DFT results

Compound, Symmetry, System, Functional, Remark, ¹⁷⁷Hf isotropic hyperfine parameter a_iso [MHz], Axial part (A∥ − A_iso)/2 of the ¹⁷⁷Hf hyperfine tensor [MHz]
ferroelectric orthorhombic HfO₂, -, "defect pair of F substituting for O and Al substituting for Hf, charge -1, spin 1/2, on the O site with 3 Hf at a mean 2.10 Å, about C1 symmetry, nucleus: Hf with 6 O at 2.05 to 2.38 Å and 1 F at 2.47 Å, with the most spin", DD-PBE0 on HSE06 geometries, "hardly checked against measurements for such a metal; this charge is never the stable one; the electron may be partly the host's own; the orbital term is left out, and may be large; the isotropic part lacks core polarization", 17.4, 6.71
α-quartz SiO₂, -, "defect pair of a native O interstitial and Hf substituting for Si, charge +2, spin 1, about C1 symmetry, nucleus: Hf with 6 O at 1.89 to 2.62 Å, part of the defect, 3.44 Å from the atom with the most spin", r²SCAN on HSE06 geometries, the isotropic part lacks core polarization, -1.17, 0.02
ZrHfO₄, "Pc, monoclinic", "defect pair of the H interstitial and W substituting for Hf, polar orthorhombic phase, Hf and Zr in alternate (001) planes, charge +1, spin 1, about C1 symmetry, nucleus: Hf with 7 O at 2.04 to 2.26 Å, 3.48 Å from the atom with the most spin", r²SCAN on HSE06 geometries, hardly checked against measurements for such a metal; the isotropic part lacks core polarization, 6.35, 0.33
cubic Y2O3, Ia-3, "Hf on Y's site next to a vacancy of Y, charge -1, spin 1/2, on the Y site with 6 O at a mean 2.28 Å and the Y site with 6 O at a mean 2.28 Å, about C1 symmetry, nucleus: Hf with 6 O at 1.98 to 2.27 Å, part of the defect, 5.67 Å from the atom with the most spin", HSE06, this charge is never the stable one; the isotropic part lacks core polarization, -0.02, 0.02
HfSiO4, I41/amd, "F on O's site next to F on O's site, charge +1, spin 1/2, about C2 symmetry, nucleus: Hf with 8 O at 2.11 to 2.27 Å, 3.66 Å from the atom with the most spin, mean of 2 alike", HSE06, this charge is never the stable one; the isotropic part lacks core polarization, 7.25, 0.52
AlN, -, "defect pair of Sc substituting for Al and Hf substituting for Al, charge 0, spin 1/2, about C1 symmetry, nucleus: Hf with 4 N at 2.02 to 2.09 Å, part of the defect, 3.02 Å from the atom with the most spin", r²SCAN on HSE06 geometries, hardly checked against measurements for such a metal; the isotropic part lacks core polarization, 81.4, 24.0